At the r2SCAN+U level, monoclinic Fe3Li5O8 [C2/m] shows a magnetic moment per atom of 0.00 μ_B/atom.